First-principles data

Task: estimate the r2SCAN+rVV10 result for the reaction BH3(g) → BH2* + H* (dissociative adsorption) at two neighbouring rebonded atoms at a step's foot (bare Si and bare Si) on clean stepped Si(001)-2×1 with rebonded SB steps (4.73 nm² simulation cell) (remark: a structure isn't fully relaxed; the steps were kept buckled, though a level form with spins is lower in some methods).
Answer: zero-point vibrational energy (ZPVE) correction to the reaction energy of the product relative to the separated reactants 0.09 eV